Calculated properties

compound  space group  method  remark  calculated band gap [eV]  measured
K2MnS2  Ibam  HSE06  -  3.55  -
AuHo3O6  P-1, No. 2  HSE06  4f levels left out  3.65  -
Y2BiO3Br3  Pmmn  HSE06  -  4.65  -
Mg3BePo4  P-43m  HSEsol  -  1.80  -
Na4Cu10S9  P3m1  r2SCAN  -  0.00  -
Y3FeC2  Pmmm  r2SCAN  -  0.00  -
Sb2TeSe2  R3m  HSE06  -  0.68  -
AgTe  Cmcm, No. 63  r2SCAN  -  0.00  AgTe (orthorhombic, Pnma): band gap = 0.73 eV
double perovskite MnNiPr2O6  -  r2SCAN  4f levels left out  1.71  -
Al2TlKSe4  I422, No. 97  DD-r2SCANH with spin-orbit coupling  -  3.47  -
VUB4  Cmmm, No. 65  PBE  -  0.00  -
Nb3Zr  Fm-3m, No. 225  PBE  -  0.00  Zr0.25Nb0.75 (alloy): band gap = 0 eV (metallic, no gap)
Bi2TbO4I  P4/mmm, No. 123  HSE06  4f levels left out  2.24  -
delafossite CuAlO2  R-3m  HSE06  -  3.49  -
Co2P  Fm-3m, No. 225  r2SCAN  -  0.00  -
NiY3Si3  Imm2, No. 44  r2SCAN  -  0.00  -
In2BaO2S2  P-6m2, No. 187  HSE06  -  3.06  -
MgNaSiAs4P  I-4, No. 82  r2SCAN  -  0.92  -
RbSbAsF7  P-1, No. 2  HSE06  -  5.58  -
N2O3  P2_1/m, No. 11  HSE06  -  2.15  -
NbLi2CsSe4  P-42m, No. 111  HSE06  -  2.91  -
Li2GeC2N4  P-3m1, No. 164  HSE06  -  2.67  -
fluorite ZrO2  -  r2SCAN+rVV10  -  3.89  band gap = 5.8 eV (cubic fluorite, indirect)
Al3Ni5  Im-3m, No. 229  r2SCAN  -  0.00  -